First-principles data

Crystal; Symmetry; Functional; net magnetization [μB per atom]
TiCrPt4; Pmmm; GGA-PBEsol; 0.00
InGaTiO5; Pnma; r2SCAN+U; 0.00
Sc2InN3; C2/m; r2SCAN meta-GGA; 0.00
MoSiC2; P63mc; r2SCAN meta-GGA; 0.00